rhombohedral Ta₄CoIr₃Ge₄ [R3m, rhombohedral]
functional: DFT (r2SCAN)
alloy formation enthalpy from the P4̄3m parent compounds TaCoGe and TaIrGe: 12.42 meV per atom